Simulation summary

the rocksalt AgCl(311) surface (Fm-3m, no. 225) (terminated by a half layer of Cl over Ag, from the bulk band edges) was studied in HSE06, where its electron affinity (EA) equals 4.26 eV. Experiment gives AgCl (Fm-3m) an electron affinity of 3 eV. The (110) surface of Al2CS (I-42d) (ending in Al over CS, from the bulk band edges) was studied in HSE06, where its electron affinity (EA) equals 3.80 eV. The (11-1) surface of K6Si2OS6 (P21/c) (ending in half a plane of K over K, half a plane of K and S, from the bulk band edges) was studied in r2SCAN+rVV10, where its electron affinity (EA) equals 0.00 eV. the Sr6CaSn(BO3)6(10-11) surface (R-3, no. 148) (terminated by O over B, from the bulk band edges) was studied in HSE06, where its electron affinity (EA) equals 1.66 eV.